First-principles data

At the r2SCAN on HSE06 geometries level, N on O's site next to Zn on Ga's site in InGaZnO4 (space group P2/m) (Ga and Zn ordered in rows, charge +1, spin 1/2, on the O site with 2 Ga and 2 Zn at a mean 1.99 Å, about Cs symmetry) (remark: this charge is never the stable one) shows a net spin magnetization summed over all Ga sites of 0.00 electrons, a net spin magnetization summed over all In sites of 0.00 electrons, a net spin magnetization summed over all N sites of 0.52 electrons, a net spin magnetization summed over all O sites of 0.41 electrons and a net spin magnetization summed over all Zn sites of 0.07 electrons.